Simulation summary

Compound & System & Method & Remark & Result \\
\hline
gas-phase abstraction Mo((CH3)3CN)2Cl2 + CH3 → Mo((CH3)3CN)2Cl + CH3Cl & - & transition-state theory with Eckart tunneling on PBE0-D3(BJ)//ωB97X-D3(BJ) & not checked against measurements & common logarithm of the high-pressure limiting rate coefficient in cm³ molecule⁻¹ s⁻¹ at 100 °C -23.1; common logarithm of the high-pressure limiting rate coefficient in cm³ molecule⁻¹ s⁻¹ at 200 °C -20.9; common logarithm of the high-pressure limiting rate coefficient in cm³ molecule⁻¹ s⁻¹ at 300 °C -19.5; common logarithm of the high-pressure limiting rate coefficient in cm³ molecule⁻¹ s⁻¹ at 400 °C -18.5 \\
diamond (C) & Ag$_{\mathrm{C}}$ defect, charge 0, spin 3/2, about Td symmetry, nucleus: C with 4 C at 1.52 to 1.55 Å, 3.93 Å from the atom with the most spin, mean of 12 alike & HSE06 & - & carbon-13 contact hyperfine coupling 11.5 MHz; axial component b of the carbon-13 hyperfine tensor (A∥ = a + 2b) 1.47 MHz; net spin within the atom's Voronoi cell 0.033 electrons; s-orbital spin population in the atom's PAW sphere 0.005 electrons; net p-electron spin within the atom's projector augmented-wave sphere 0.020 electrons \\